Al$_4$HfZrC$_5$ (R3m), (11-20)-plane biaxial strain: -3%; DFT-PBE; average DOS within approximately ±0.4 eV of the Fermi level 0.156 states/eV per atom; E$_{strain}$ 28.49 meV/atom; mean in-plane stress (negative in compression) -13.18 GPa
Pt$_2$S$_2$SeTe (Cm), under uniaxial strain of -1% in the [010] direction; DFT-PBE; average DOS within approximately ±0.4 eV of the Fermi level 0.250 states/eV per atom
MoReSn2S8 (P3m1), +2.4% uniaxial strain along [11-20]; PBE+D3(BJ); average DOS within approximately ±0.4 eV of the Fermi level 0.216 states/eV per atom; E$_{strain}$ 4.327 meV/atom; applied uniaxial stress (σ > 0 for tension) 3.109 GPa
TaNb5Mo6Al4 (C2), -1.2% biaxial strain in the (001) plane; vdW-DF (remark: doubtful); average DOS within approximately ±0.4 eV of the Fermi level 0.846 states/eV per atom
NbWO$_5$ (Pmmm); DFT-PBE (remark: doubtful); average DOS within approximately ±0.4 eV of the Fermi level 0.322 states/eV per atom
α-Nb$_2$C (Pnma), (001)-plane biaxial strain: +2.25%; DFT-PBE; average DOS within approximately ±0.4 eV of the Fermi level 0.485 states/eV per atom
TiTe$_2$, two-dimensional (2D) nanosheet; DFT-PBE; average DOS within approximately ±0.4 eV of the Fermi level 0.465 states/eV per atom
alpha-Sr2CrO4 (I4/mmm); vdW-DF (remark: not the ground state; doubtful); average DOS within approximately ±0.4 eV of the Fermi level 0.501 states/eV per atom